Calculated properties

DFT-r2SCAN predicts that a (10-10) film of Zr2NiZn3 (about 9 Å thick (on the ordered crystal's own axes), with Hg for the outermost Zn) (remark: doubtful) has a WF of 3.82 eV.